r2SCAN+rVV10, for the best-conducting or the mean polarisation gives Ca4Sn3S5 (I4/mmm) an interband onset energy (interband ε₂ = 1, best-conducting or average polarisation) of 0.56 eV.